[optB88-vdW] rhombohedral Y2PTe in R-3m, #166: electronic density of states near the Fermi level (within about 0.2 eV) = 0.388 states/eV per atom, average Fermi velocity = 5.700 10⁵ m/s
[PBEsol] Y3GaC in Pm-3m (remark: doubtful: differences from other cells or methods may come from unequal k-meshes, smearings or other settings): softest optical mode frequency at q = 0 (negative if unstable) = 90.15 cm-1
[HSE06] monoclinic LaInSeS in Pm, #6: calculated energy band gap = 0.61 eV
[LDA] orthorhombic-II HfO2, biaxial ε_∥ = +2.4%, (001) plane: calculated minimum direct band gap = 3.291 eV; vs experiment: unstrained HfO2 (phase not stated): smallest direct gap 5.9 eV
[HSE06] orthorhombic Ge3Sn2C3 in Fmm2, #42: calculated energy band gap = 0.45 eV
[PBEsol] monoclinic Zn3Cd2S2Te3 in Cm, #8: bulk modulus = 54 GPa
[HSE06] monoclinic Ba2LaBiO6 in C2/m, #12, uniaxially strained by -1.5% along [010]: softest optical mode frequency at q = 0 (negative if unstable) = 46.38 cm-1
[r2SCAN] KO3 in P21 (remark: doubtful: differences from other cells or methods may come from unequal k-meshes, smearings or other settings; without LO-TO splitting): highest-frequency Γ mode without LO–TO splitting = 1083 cm-1